DFT results

When Sr4RhAg3 (R-3m) (on the lattice of Ca4RhAg3) is calculated with vdW-DF-C09, the density of states N(E) averaged over approximately EF ± 0.2 eV is 0.484 states/eV per atom.

When Cu4MnTe3Se (No. 8) is calculated with DFT (PBEsol), the density of states N(E) averaged over approximately EF ± 0.2 eV is 0.362 states/eV per atom, the electron spin polarization in an energy window around EF is 57.77 % and the maximum spin magnetic moment on a single atom is 3.290 μB.

When Sr2LiAgIn4Sn2 (No. 38) is calculated with DFT (PBEsol), the density of states N(E) averaged over approximately EF ± 0.2 eV is 0.210 states/eV per atom.

We ran rMS-RPBEl on Re5Ag3 (No. 35) (constrained to the Nb5Ag3 lattice) and found that its density of states N(E) averaged over approximately EF ± 0.2 eV is 1.009 states/eV per atom.

We ran DFT (r2SCAN) on Cu7AuIn (No. 44) and found that its density of states N(E) averaged over approximately EF ± 0.2 eV is 0.283 states/eV per atom.

We ran DFT (PBEsol) on A15 Mo3Al (Pm-3n) (+1% uniaxial strain along [111]) and found that its density of states N(E) averaged over approximately EF ± 0.2 eV is 0.439 states/eV per atom, its ΔE vs. the undeformed cell is 1.258 meV/atom and its uniaxial stress σ (positive in tension) is 2.836 GPa.

When PdSe (palladium(II) selenide) (No. 166) is calculated with hybrid DFT (HSE06), the density of states N(E) averaged over approximately EF ± 0.2 eV is 0.433 states/eV per atom and the mean Fermi speed is 8.030 10⁵ m/s.

We ran r2SCAN+rVV10 on Ta4AlW5 (No. 123) and found that its density of states N(E) averaged over approximately EF ± 0.2 eV is 0.689 states/eV per atom.

We ran BEEF-vdW on BaSr4La (No. 38) and found that its density of states N(E) averaged over approximately EF ± 0.2 eV is 1.847 states/eV per atom.

We ran PBEsol+SOC on AsTe (Fm-3m) (-0.5% uniaxial strain along [001]) and found that its density of states N(E) averaged over approximately EF ± 0.2 eV is 0.501 states/eV per atom, its mean Fermi speed is 15.18 10⁵ m/s, its ΔE vs. the undeformed cell is 0.275 meV/atom and its uniaxial stress σ (positive in tension) is -0.717 GPa.

When Nb2Ga3 (P-1) is calculated with DFT (r2SCAN), the density of states N(E) averaged over approximately EF ± 0.2 eV is 0.372 states/eV per atom.

When Ga4N2AsSb (No. 115) is calculated with SCAN, the density of states N(E) averaged over approximately EF ± 0.2 eV is 0.222 states/eV per atom.

When cubic niobium-tin is calculated with optB86b-vdW (remark: doubtful: the cells may differ in a second way, such as a distortion that only some of them made, so their differences needn't come from the stated change), the density of states N(E) averaged over approximately EF ± 0.2 eV is 1.479 states/eV per atom.

When CrIr3 (No. 221) ([110], [001] shear strain component = +2.25%) is calculated with DFT (LDA), the density of states N(E) averaged over approximately EF ± 0.2 eV is 0.742 states/eV per atom, the mean Fermi speed is 5.531 10⁵ m/s, the electron spin polarization in an energy window around EF is 35.03 % and the maximum spin magnetic moment on a single atom is 1.308 μB.

When MnPd5 (No. 38) is calculated with DFT (r2SCAN), the density of states N(E) averaged over approximately EF ± 0.2 eV is 0.890 states/eV per atom, the electron spin polarization in an energy window around EF is -34.58 % and the maximum spin magnetic moment on a single atom is 4.105 μB.

We ran DFT (r2SCAN) on Ta2Au3 (No. 139) (uniaxial strain ∥ [100]: +2%, transverse dimensions constant) and found that its density of states N(E) averaged over approximately EF ± 0.2 eV is 0.577 states/eV per atom and its uniaxial stress σ (positive in tension) is 5.744 GPa.

When Ti2CrIr2CuGa2 (No. 115) is calculated with MS-PBEl, the density of states N(E) averaged over approximately EF ± 0.2 eV is 0.441 states/eV per atom, the electron spin polarization in an energy window around EF is -30.72 % and the maximum spin magnetic moment on a single atom is 1.850 μB.

When Cu3AgIn5 (No. 119) is calculated with SCAN+rVV10, the density of states N(E) averaged over approximately EF ± 0.2 eV is 0.296 states/eV per atom.

We ran DFT (PBEsol) on WCo4 (I4/m) and found that its density of states N(E) averaged over approximately EF ± 0.2 eV is 1.252 states/eV per atom, its electron spin polarization in an energy window around EF is -21.01 %, its VRH shear modulus G is 125.0 GPa, its Hill-averaged Young's modulus is 324.1 GPa, its c11 is 396.0 GPa and its c12 is 169.7 GPa.

When PbSiGe2 (No. 38) (uniaxial strain ∥ [100]: +1.6%, transverse dimensions constant) is calculated with OFR2, the density of states N(E) averaged over approximately EF ± 0.2 eV is 0.071 states/eV per atom.

When TaPt2S3Se3 (Cm) (+3.6% biaxial strain in the (100) plane) is calculated with r2SCAN+D3(BJ), the density of states N(E) averaged over approximately EF ± 0.2 eV is 0.505 states/eV per atom, the ΔE vs. the undeformed cell is 12.39 meV/atom and the mean in-plane normal stress in the tension-positive convention is 2.536 GPa.

When TiPdPt6 (No. 12) is calculated with DFT (PBEsol), the density of states N(E) averaged over approximately EF ± 0.2 eV is 1.028 states/eV per atom.

We ran hybrid DFT (HSE06) on YSc2Pd3 (P4/mmm) (+1.6% biaxial strain in the (001) plane) and found that its density of states N(E) averaged over approximately EF ± 0.2 eV is 0.472 states/eV per atom.

When Pd6CuAu (P2/m) (on the lattice of Ni6CuAu) is calculated with N12, the density of states N(E) averaged over approximately EF ± 0.2 eV is 1.109 states/eV per atom.

We ran rev-vdW-DF2 on WMo5 (No. 164) and found that its density of states N(E) averaged over approximately EF ± 0.2 eV is 0.647 states/eV per atom.

When CaYSe2 (No. 166) (+4.5% (0001) biaxial strain) is calculated with vdW-DF2, the density of states N(E) averaged over approximately EF ± 0.2 eV is 0.551 states/eV per atom, the mean Fermi speed is 4.525 10⁵ m/s, the ΔE vs. the undeformed cell is 29.22 meV/atom and the mean in-plane normal stress in the tension-positive convention is 3.692 GPa.

We ran DFT (LDA) on W (Fd-3m) (+2.25% biaxial strain in the (001) plane) and found that its density of states N(E) averaged over approximately EF ± 0.2 eV is 1.184 states/eV per atom, its ΔE vs. the undeformed cell is 7.320 meV/atom and its mean in-plane normal stress in the tension-positive convention is 3.750 GPa.

When TiMoAuAl5 (Pmm2) is calculated with DFT (PBEsol), the density of states N(E) averaged over approximately EF ± 0.2 eV is 0.485 states/eV per atom, the VRH shear modulus G is 77.96 GPa, the Hill-averaged Young's modulus is 196.6 GPa, the ν_VRH is 0.261, the speed of sound (longitudinal, polycrystalline) is 6.109 km/s and the polycrystalline shear wave velocity is 3.476 km/s.

When Hf3S3Se2Te (P3m1) is calculated with rev-vdW-DF2, the density of states N(E) averaged over approximately EF ± 0.2 eV is 0.207 states/eV per atom.

When UBiTe (P4/nmm) (+3% biaxial strain in the (001) plane, other dimensions held) is calculated with DFT (PBEsol), the density of states N(E) averaged over approximately EF ± 0.2 eV is 2.624 states/eV per atom, the electron spin polarization in an energy window around EF is 90.64 %, the maximum spin magnetic moment on a single atom is 2.545 μB, the ΔE vs. the undeformed cell is 27.29 meV/atom and the mean in-plane normal stress in the tension-positive convention is 4.763 GPa.

We ran DFT (LDA) on Ir5Ag (No. 123) and found that its density of states N(E) averaged over approximately EF ± 0.2 eV is 0.916 states/eV per atom.

When VNi2Al (P4/mmm) (-2% biaxial strain in the (001) plane) is calculated with DFT (r2SCAN), the density of states N(E) averaged over approximately EF ± 0.2 eV is 0.889 states/eV per atom, the mean Fermi speed is 3.198 10⁵ m/s, the ΔE vs. the undeformed cell is 4.620 meV/atom and the mean in-plane normal stress in the tension-positive convention is -3.756 GPa.